DFT results

Zn₄Pd₄Ba₃(100) slab (space group I-43m), thickness t = 7.9 Å / HSE06 hybrid DFT / work function 3.6 eV
Pd₃La₃Ge(010) slab (space group Imm2), thickness t = 4.3 Å / r2SCAN meta-GGA / work function 3.0 eV